the reaction Al(CH3CH(CH2)CH3)3* → Al(CH3CH(CH2)CH3)2* + CH3CH(CH2)CH3* on Al/Ni-terminated NiAl(110) precovered with 1.8 (Cp) per nm² (simulation cell of 1.64 nm² in the surface plane) was studied in harmonic transition-state theory on r2SCAN+rVV10//rev-vdW-DF2 (remark: the same calculation in rev-vdW-DF2 missed its lab check on clean surfaces' barriers; an adsorbed state may be short-lived; the saddle has no imaginary mode on a rigid slab; getting through the layer probably has a higher barrier; may be too fast, as any rise to the separated fragments isn't counted), where its log10 of the forward rate constant in s⁻¹ (200 °C) equals 5.6, its log10 of the forward rate constant in s⁻¹ (300 °C) equals 6.5 and its log10 of the forward rate constant in s⁻¹ (400 °C) equals 7.2.
Within ωB97M-V//ωB97X-D3(BJ), gaseous Cu(C2H4) (name: (ethylene)copper) is found to have a Cu 4s share of the extra electron's orbital in the fragmented anion of 99 % and a root-mean-square radius of the extra electron's orbital in the fragmented anion of 2.2 Å.